Compound & Space group & Functional & Result \\
\hline
EuPt3Cu2 & P6/mmm & r²SCAN & volume per atom 17 A^3/atom \\
AlTi3CN3 & Pm-3m, No. 221 & r²SCAN & bulk modulus 280 GPa \\
ZnPdPt2O6 & Cmmm, No. 65 & HSE06 & computed E_g (direct) 2.18 eV \\
KAt & Pm-3m, No. 221 & r²SCAN+rVV10 & crystal density 5.01 g cm⁻³; formation energy ΔE_cp relative to the most competing phases 35 meV/atom \\